First-principles data

Compound  Method  Remark  Result
Pd (111)/LaScO<sub>3</sub> (100) interface  r2SCAN+rVV10  -  spacing 1.95 Å
TaN (10-11) (P-6m2)/monoclinic Cu<sub>2</sub>GeSe<sub>3</sub> (010) stack  r2SCAN+rVV10  this method failed a lab check: work of separation  work of separation 3.10 J/m²
Pnnm In4Se3(010) on P-4m2 AlGaAs2(001) [zincblende (100)]  r2SCAN+rVV10 with HSE06 band edges  -  valence offset (film less substrate) 0.02 eV; conduction offset (film less substrate) -1.11 eV
cubic LuPd (110)/cubic ZnSe (110) stack  r2SCAN+rVV10  this method failed a lab check: work of separation  work of separation 1.46 J/m²
cubic CaF<sub>2</sub> (111)/tetragonal MgSiAs<sub>2</sub> (110)  r2SCAN+rVV10 with HSE06 band edges  -  valence offset (film less substrate) -5.69 eV; conduction offset (film less substrate) 2.04 eV
LaSi on Si(110), with segregated Bi  r2SCAN with HSE06 band edges  this method failed its lab check  electron barrier 0.39 eV; hole barrier 0.72 eV
ErGa<sub>3</sub>/AlN (0001) interface  DFT-r2SCAN  -  interface energy 1.42 J/m²
monoclinic BiVO<sub>4</sub> (010)/SiO<sub>2</sub> (110) (I-42d) stack  r2SCAN+rVV10  -  shortest distance across 1.67 Å; interface dipole -1.58 eV
trigonal Te (10-10)/cubic Cs<sub>2</sub>PbCl<sub>6</sub> (100)  r2SCAN+rVV10 with HSE06 band edges  -  valence offset (film less substrate) 2.11 eV; conduction offset (film less substrate) 0.10 eV
SiO<sub>2</sub>(amorphous)/HfO<sub>2</sub>(largely crystalline) with a layer of 50% Ba–50% Tl mixed oxide  DFT-r2SCAN  a learned potential made the glass  threshold shift -1.198 V; added thickness 2.856 Å; energy per cation from its crystalline oxide -1.027 eV
Mo(110) on Ta2O5(111) (B-type pentoxide structure)  r2SCAN+rVV10 with HSE06 band edges  -  electron barrier 0.89 eV
interface of KNbO<sub>3</sub> with SrZrO<sub>3</sub>, strained to SrZrO<sub>3</sub> (001)  a dielectric-dependent hybrid + SOC  this method failed a lab check: barrier for electrons  electron barrier from the first layer into the second 2.446 eV
interface of Al<sub>x</sub>Ga<sub>1−x</sub>N (x = 0.75) with Al<sub>x</sub>Ga<sub>1−x</sub>N (x = 0.5625), strained to AlN (0001)  HSE06 + SOC  -  electron barrier from the first layer into the second -0.271 eV; calculated first layer's gap 5.042 eV; calculated second layer's gap 4.539 eV
crystalline Ti<sub>3</sub>MoC<sub>4</sub> gate on a-Al<sub>2</sub>O<sub>3</sub>  r2SCAN with HSE06 band edges  a learned potential made the glass; doubtful  hole barrier 3.721 eV
Pb(001) on YF3(001) (β-YF3 structure)  r2SCAN+rVV10  this method failed a lab check: a work of adhesion's change between two substrates  work of separation 0.37 J/m²; work of adhesion (at most twice the metal's surface energy) 0.37 J/m²; contact angle 102 degrees
Sc<sub>5</sub>Si<sub>3</sub>/Si (100) interface, with W segregation  DFT-r2SCAN  -  interface energy 0.81 J/m²
rhombohedral LaCuO<sub>3</sub> (01-12)/hexagonal Zr<sub>2</sub>InN (0001) stack  r2SCAN+rVV10  -  work of separation 9.44 J/m²; shortest distance across 1.99 Å; contact potential 1.93 eV
cubic Rb<sub>2</sub>Se (111)/monoclinic Nb<sub>2</sub>O<sub>5</sub> (100)  r2SCAN+rVV10 with HSE06 band edges  -  valence offset (film less substrate) 3.70 eV; conduction offset (film less substrate) 2.22 eV
VPt<sub>3</sub>/AlGaN<sub>2</sub> (0001) interface  r2SCAN with HSE06 band edges  this method failed its lab check  electron barrier 1.52 eV; hole barrier 2.67 eV
the interface of TiN(001) on InP(001)  DFT-HSE06  an idealized interface; the same calculation in r2SCAN failed its lab check on Si and Ge  electron barrier 0.01 eV; hole barrier 1.34 eV
cubic LaSn<sub>3</sub> (110)/cubic InP (110) stack  r2SCAN+rVV10  -  shortest distance across 2.83 Å; interface dipole -1.36 eV
SrZr0.5Hf0.5O3/BaSnO3 on BaSnO3(001)  a dielectric-dependent hybrid + SOC  this method failed a lab check: barrier for electrons  electron barrier from the first layer into the second -3.118 eV
interface of Mg<sub>0.125</sub>Cd<sub>0.1875</sub>Zn<sub>0.6875</sub>O with Cd<sub>x</sub>Zn<sub>1−x</sub>O (x = 0.1875), strained to Cd<sub>0.1875</sub>Zn<sub>0.8125</sub>O (0001)  HSE06 + SOC  -  electron barrier from the first layer into the second -0.178 eV; calculated first layer's gap 2.283 eV; calculated second layer's gap 1.956 eV
a-Ge<sub>0.9</sub>In<sub>0.1</sub>O<sub>1.95</sub>/InGaP<sub>2</sub> interface  DFT-r2SCAN  a learned potential made the glass; this method failed its lab check  insulator density 3.791 g/cm³; insulator's optical permittivity 2.655